First-principles data

crystal, space group, system, method, result
rhombohedral AcIn2KBr6, R3, -, r2SCAN+rVV10, average Bader volume per K atom 21.7 Å³; average Bader volume per In atom 34.5 Å³; average Bader volume per Ac atom 26.3 Å³; average Bader volume per Br atom 43.0 Å³
monoclinic Ag4Pd3Y2, C2/m, -, r2SCAN, σ_abs/V for a small spherical nanoparticle in water at λ = 400–700 nm 17 μm²/μm³; σ_abs/V for a small spherical nanoparticle in water at λ = 700–1350 nm 8.4 μm²/μm³
CaBiMnO5, P21/c, -, r2SCAN+U, site-projected magnetic moment of Mn 1.54 μB
orthorhombic InZrIr2, Pmmm, -, r2SCAN, DOS at the Fermi level (SOC included) 0.25 per eV per atom
orthorhombic Mo2LaF11, Ibam, -, r2SCAN+U, separation of the two highest valence bands in the VBM spin channel 0.00 eV
YSc4S6, Cmcm, -, r2SCAN, imaginary part of the interband dielectric function at 3 eV 1.3; imaginary part of the interband dielectric function at 5 eV 7.8
monoclinic Sn2Pd2La, P21/m, -, r2SCAN, ħω_p 4.57 eV; Fermi velocity vF (rms) 5.91 ×10⁵ m/s; ρ·λ 14.5 ×10⁻¹⁶ Ω m²; plasma frequency along the direction where it is lowest 3.55 eV; maximum plasma energy ħω_p 5.04 eV; ρ × λ (best axis) 12.1 ×10⁻¹⁶ Ω m²
tetragonal AgNi2La5, I4/mcm, -, r2SCAN, V/N 27.5 Å³/atom
Ni6GeSb, Pmm2, -, r2SCAN, imaginary part of the interband dielectric function at 3 eV 7.7; imaginary part of the interband dielectric function at 5 eV 8.8
rhombohedral SrFeSnP3O12, R-3, -, r2SCAN+U, calculated band gap 3.14 eV
W3Se2S4, P3m1, -, r2SCAN+rVV10 shifted to the HSE06 gap, long-wavelength limit of the optical refractive index n∞ 3.32; optical dielectric constant 11.0; n at 589 nm 4.13; Δn(λ → ∞) 0.719; Δn at 589 nm 1.565; direct-transition absorption onset at α = 1 × 10⁴ cm⁻¹ 2.05 eV
Ru3PdGa4, Pmmm, -, r2SCAN, density of states at the Fermi level 0.31 per eV per atom
CeS2Br2, C2/m, -, r2SCAN+rVV10, dNN(S–S) 2.04 Å; nearest-neighbour bond length d(Ce–S) 2.79 Å; nearest-neighbour bond length d(Ce–Br) 2.87 Å
Cs2ZnGeCl6, Fm-3m, -, r2SCAN+rVV10, energy above the convex hull 34 meV per atom; energy of cohesion 3.22 eV/atom; crystal density 3.84 g/cm3
triclinic C16H13BrFN3O2S, P-1, -, r2SCAN+rVV10 shifted to the HSE06 gap, refractive index n at 33° from [100] (λ = 589 nm) 1.55; index of refraction at 589 nm along a principal axis tilted 30° from b 1.94; n(589 nm) at 31° from c 2.48
monoclinic C8H4CaO4, P21/c, -, r2SCAN+rVV10, electron effective mass 8.20 m_0
monoclinic PtTeSe, P21/m, -, r2SCAN+rVV10, DOS at the Fermi level (SOC included) 0.32 per eV per atom
cubic InRhNiMn, F-43m, -, r2SCAN + SOC, Mn orbital moment for magnetization along the a axis 0.013 μB; Ni orbital moment for magnetization along the a axis 0.038 μB; Rh orbital moment for magnetization along the a axis 0.022 μB
FeB2, P63/mmc, -, r2SCAN, R at λ = 450 nm 49 %; R at λ = 550 nm 47 %; R at λ = 633 nm 47 %; R at λ = 650 nm 48 %
Zn2In, Fd-3m, -, r2SCAN, zinc 3d occupation number per atom 10; Zn 3d-band center vs. EF (occupied states) -7.98 eV; indium 5s occupation number per atom 1.5; In 5s-band center vs. EF (occupied states) -5.06 eV; indium 5p occupation number per atom 2.6; In 5p-band center vs. EF (occupied states) -4.09 eV
tetragonal Ga2ZnIr4Ni, P4/mmm, -, r2SCAN, "relative change in magnetic moment per unit volumetric strain, (dM/M)/(dV/V) 0.78; inverse volume compressibility 253 GPa"
La2Ir4ZnSi3, P-4m2, -, r2SCAN, formation energy -1.00 eV/atom
triclinic C9H14Br5Cu2N, P-1, -, HSE06, calculated lowest direct bandgap 1.99 eV
monoclinic Sn2Au3Ge2, C2/m, -, r2SCAN, spectral width of the indefinite-permittivity range 0.00 eV; mean imaginary part of the interband dielectric function from 800 to 2500 nm 72
triclinic Ga2Fe3Si3, P-1, -, r2SCAN, calculated V(∂Eg^dir/∂V) -0.89 eV; inverse volume compressibility 154 GPa
orthorhombic CdCeRbS3, Cmcm, -, r2SCAN+rVV10, electron effective mass 21.00 m_0
triclinic NbTiBiO6, P1, -, r2SCAN + SOC, SOC-induced valence-band spin splitting 9 meV; SOC-induced conduction-band spin splitting 4 meV; linear spin-splitting coefficient of the conduction band 0.12 eV Å
Rh5Zn2GeB2, P4/mbm, -, r2SCAN, R at λ = 450 nm 46 %; R at λ = 550 nm 49 %; R at λ = 633 nm 51 %; R at λ = 650 nm 51 %
monoclinic AuLaS2, Pc, -, r2SCAN+rVV10, V/N 27.8 Å³/atom
orthorhombic BeRaH4, Ama2, -, HSE06, calculated band gap 4.73 eV
tetragonal Zn3IrNi12, P4/mmm, 193Ir Mössbauer spectrum, r2SCAN, Ir IS vs. Ir metal 0.86 mm/s
orthorhombic ZnEuLaRaO5, Fmmm, -, r2SCAN, nearest-neighbour bond length d(Zn–O) 1.95 Å; nearest-neighbour bond length d(Eu–O) 2.29 Å; nearest-neighbour bond length d(La–O) 2.36 Å; nearest-neighbour bond length d(Ra–O) 2.91 Å